Calculated properties

Sr4CdInAg8Ga6 (I-42m) by r²SCAN → average volume per atom 22.6 Å3/atom